First-principles data

1. 4H-CSi, interstitial N atom (N_{i}), net spin 1 μB at charge 0 and 0 μB at charge -1, in a metastable form at charge -1: DD-r2SCAN offset ΔQ of the potential energy curve minima for charge states 0 and -1 2.16 amu^½ Å, ΔR_max between charge states 0 and -1 0.38 Å
2. monoclinic HfO2 in P2_1/c, H–H defect pair (H_{i}–H_{i}), net spin 0 μB at charge 0 and 1 μB at charge -1: DFT (r2SCAN) (remark: one charge is never the lowest (negative U); one charge would lose its carrier to a band) offset ΔQ of the potential energy curve minima for charge states 0 and -1 2.23 amu^½ Å, ΔR_max between charge states 0 and -1 0.91 Å
3. alpha-quartz O2Si, substitutional P on the O site (PO), net spin 2 μB at charge +1 and 1 μB at charge 0: hybrid DFT (HSE06) (remark: the spin is unsure) offset ΔQ of the potential energy curve minima for charge states +1 and 0 2.85 amu^½ Å, ΔR_max between charge states +1 and 0 0.24 Å
4. β-Si3N4 in P63/m, Si on N's site next to a vacancy of N, on the N site with 3 Si neighbours at a mean 1.73 Å and the N site with 3 Si neighbours at a mean 1.74 Å, net spin 1 μB at charge +3 and 0 μB at charge +2: DD-r2SCAN (remark: the pair isn't bound at some charges) offset ΔQ of the potential energy curve minima for charge states +3 and +2 1.32 amu^½ Å, ΔR_max between charge states +3 and +2 0.15 Å